1. SiH2I2 adsorbed on Si(100)-(2×1), with one H on each dimer atom, coverage 0.85 per nm², intact: r2SCAN+rVV10 shortest adsorbate-surface Si(ads)···H(surf) contact (non-bonded) 2.78 Å, largest-magnitude change in I-Si bond length on adsorption (signed) 0.010 Å, largest-magnitude change in Si-H bond length on adsorption (signed) 0.004 Å